formula  space group  case  functional  result
monoclinic Sc3Y2N5  C2/m  Zr_Y, 25% Zr  TPSS  theoretical occupied-unoccupied gap 0.000 eV
monoclinic AlGa2As3  Cm  Zn_Ga (site 2 of 2), under -1.6% of biaxial strain in the (10-10) plane ({211} on the underlying cubic axes), 25% Zn  PBE  theoretical occupied-unoccupied gap 0.000 eV
B1 potassium chloride  -  O_Cl, 1 in 16  B3LYP  theoretical occupied-unoccupied gap 3.493 eV; total magnetic moment per cell 1 Bohr magnetons; largest atomic spin magnetic moment 0.738 Bohr magnetons
trigonal Ga3InTe4  P3m1  Zn_Ga (site 1 of 3), 1 in 12  PBE+D3(BJ)  theoretical occupied-unoccupied gap 0.000 eV